CaNiRuGe2 in I-4m2, (100) face, 8.0 Å film by HSE06 (remark: doubtful: it includes the strain energy of another functional's geometry) -> specific surface energy 1.53 J m⁻²
RbNaCuAs in Ama2 by PBEsol (remark: doubtful) -> low-frequency dielectric constant 17.5
Ba2BiI in R-3m, (11-20) surface, 12.6 Å film by r2SCAN -> conduction band minimum below the vacuum level 2.38 eV
CaNi4Si6 in I-42m by PBEsol -> formation enthalpy -0.46 eV/atom
Zn6S2SeTe3 in Cm by HSE06 -> calculated largest Eg near the Fermi energy 1.597 eV, calculated HOMO-LUMO gap 1.597 eV
AsSe2 in C2, atomically thin sheet, 2 layers by r²SCAN+D3(BJ) (remark: doubtful) -> conduction band minimum below the vacuum level 3.65 eV
Cs2SeO3 in P-3m1 by PBEsol -> formation enthalpy -1.54 eV/atom
Pt11In5 in P2/m, neutral platinum antisite on the indium site (next to 12 Pt), 32-atom cell, Pt-rich by WC (remark: doubtful: it includes the strain energy of another functional's geometry) -> formation energy E_f 0.80 eV
Bi3InS6 in P21/m by PBEsol -> minimum distance between any two atoms 2.495 Å
Ag2Cu5 in R-3m, (0001) surface, 14.8 Å film by vdW-DF2 -> D(E) averaged from about 0.2 eV below to about 0.2 eV above EF 0.290 states/eV per atom
NiAl2O4 in I41/amd, tin atom occupying a nickel lattice site, 1 in 4 by PBEsol -> substitution energy -0.27 eV
Ti2CoCu in Fm-3m by EAM (force field) -> K0 122 GPa
Tb3Y2Ru2O12 in C2/m by HISS -> largest on-site spin moment 5.887 Bohr magnetons
ThTlAuSeS2 in Cmcm by PBEsol (remark: doubtful) -> electron band mass 0.50 mₑ
YNiP2 in I-4m2, (100) surface, 5.7 Å film by OFR2 (remark: doubtful: it includes the strain energy of another functional's geometry) -> specific surface energy 1.73 J m⁻²
Ti2NbPd in P4/mmm, (110) face, 6.7 Å film by SOGGA -> work function φ 4.17 eV